DFT results

With HSE03, we obtain for rhombohedral Rb3YBr6 in R-3 a theoretical smallest direct gap of 5.422 eV.